Simulation summary

compound & symmetry & case & theory & remark & result \\
\hline
ordered Ge0.3125Si0.6875 & No. 8 & (001) slab, terminated by a half-occupied layer of Ge, with Si beneath, from the bulk band edges & HSE06 & - & electron affinity χ 4.00 eV \\
eitelite C2MgNa2O6 & - & (01-12) slab, O-terminated, with Na beneath, from the bulk band edges & r²SCAN & - & ionization potential (IP) 6.27 eV \\
AsCuSr & No. 194 & (0001) slab, terminated by a half-occupied layer of Sr, with CuAs beneath & r²SCAN & The ionisation energy lies outside the usual range, so it may be wrong & outward displacement of the outermost Sr atoms relative to the slab centre -0.34 Å \\
Sn10Y11 & No. 139 & neutral tin vacancy, site 8h at 0.37 0.37 0, Sn-rich & r²SCAN & - & formation energy before geometry optimization 1.08 eV \\
Ca4NiO6 & No. 167 & substitutional nitrogen on the oxygen site, in equilibrium with the phases into which the crystal would decompose & r2SCAN with HSE06 band edges & - & E_f(q = +1, E_F = E_VBM) 3.78 eV; E_f(q = 0, E_F = E_VBM) 4.98 eV; E_f(q = -1, E_F = E_VBM) 7.41 eV \\
AgCuIn2Se4 & No. 82 & (101) slab, Se-terminated, with In, Se and In beneath, from the bulk band edges & r2SCAN+rVV10 & - & electron affinity χ 5.23 eV \\
Ca2IrLa & No. 38 & - & r2SCAN+rVV10 & - & layer exfoliation energy 60.4 meV/Å²; energy of exfoliation 248 meV/atom; single-layer electronic density of states at the Fermi energy 0.62 per eV per atom; vacuum level difference between the two sides of the monolayer 0.08 eV; layer height h from lowest to highest nucleus 5.23 Å \\
SiGe & - & Pt migration by the interstitial mechanism, ordered zinc-blende, charge 0 & RPA+ on HSE06's orbitals & - & energy barrier for migration in three dimensions 0.52 eV \\
B2F2O3Sn & No. 157 & (10-10) slab, terminated by a half-occupied layer of SnO, with BF beneath, from the bulk band edges & r²SCAN & - & ionization potential (IP) 6.69 eV \\
Al10Au5Gd2Si2 & No. 139 & (001) slab, Au-terminated, with 2 Al and Au beneath & r²SCAN & - & electron work function 4.19 eV \\
Tl3Cu3Ta2S8 & C2 & N on S's site, site 4c at 0.17 1.0 0.93, in the growth that favours it most & r2SCAN+rVV10 with HSE06 band edges & further charges may be stable & E_f(q = +1, E_F = E_VBM) 3.46 eV; E_f(q = 0, E_F = E_VBM) 2.77 eV; E_f(q = -1, E_F = E_VBM) 3.20 eV \\
F6Rb2Zr & No. 164 & (10-10) slab, RbF-terminated, with 2 F beneath, from the bulk band edges & r²SCAN & - & electron affinity χ 0.28 eV \\